## Sr2TiN2F2 (space group I4/mmm)
SevenNet-0 (machine-learned potential) results
ΔH<sub>f</sub>: -2.22 eV per atom

## orthorhombic Cd<sub>5</sub>SSe<sub>2</sub>Te<sub>2</sub> (space group Imm2, orthorhombic)
revPBE results
remark: doubtful
electronic density of states near the Fermi level (within about 0.2 eV): 0.178 states/eV per atom

## hexagonal AuInTe<sub>2</sub> (space group P-6m2, hexagonal), at 2 GPa
SevenNet-l3i5 (machine-learned potential) results
average volume per atom: 34.2 A^3/atom

## cubic RuCu<sub>2</sub> (space group Fm-3m, cubic)
LAK results
density of states at the Fermi level: 0.415 states/eV per atom
spin polarization ratio near the Fermi energy: -16.97 %
largest on-site spin moment: 1.825 Bohr magnetons